First-principles data

r²SCAN with semicore states run on non-crystalline InGaZnO4 formed by cooling at 270 kelvin per picosecond, O atom (bonded to 3 In at 2.01 to 2.08 Å), defect-free, quenched sample 2 (remark: such values missed their lab check; a learned potential made the glass) finished: C_Q(¹⁷O) = 5.60 MHz